Calculated properties

monoclinic CdNp3Rb2S8 in #8 by r²SCAN+rVV10 → avg. Bader vol. (Rb) 29.5 Å^3, avg. Bader vol. (Cd) 18.4 Å^3, avg. Bader vol. (Np) 19.1 Å^3, avg. Bader vol. (S) 33.1 Å^3